Simulation summary

At the r2SCAN level, NaLi3MnH6 (R-3m) shows a density of 1.61 g/cm³, an energy above competing phases of 40 meV/atom and a cohesive energy of 2.40 eV/atom.
Measurements on Ni3C (trigonal, R-3c) find a density of 7.957 g/cm³. At the PBE level, Ni3C (R-3c, rhombohedral) shows a density of 7.89 g/cm³, an energy above competing phases of 58 meV/atom, a cohesive energy of 5.48 eV/atom and a states at Fermi level of 0.73 per eV per atom.
According to r2SCAN+rVV10, Pb2CrI6 (P-1, triclinic) has a density of 5.75 g/cm³, an energy above competing phases of 21 meV/atom and a cohesive energy of 2.74 eV/atom.
According to r2SCAN+U, MgNiTc2O6 (R3, rhombohedral) has a density of 5.90 g/cm³ and an energy above competing phases of 22 meV/atom.
According to r2SCAN, LaMn2Al2 (I4/mmm) has a density of 4.76 g/cm³, a cohesive energy of 3.80 eV/atom and a states at Fermi level of 0.514 per eV per atom.
At the r2SCAN level, Li3YBi2 (P-3m1, trigonal) shows a density of 6.44 g/cm³, an energy above competing phases of -14 meV/atom, a cohesive energy of 3.05 eV/atom and a states at Fermi level of 0.016 per eV per atom.
At the r2SCAN level, K2AuIn (Cmcm) shows a density of 4.41 g/cm³, an energy above competing phases of 71 meV/atom, a cohesive energy of 2.10 eV/atom and a states at Fermi level of 0.57 per eV per atom.
According to r2SCAN, Li2AuGa (F-43m, cubic) has a density of 7.93 g/cm³, an energy above competing phases of -27 meV/atom, a cohesive energy of 2.88 eV/atom and a states at Fermi level of 0.28 per eV per atom.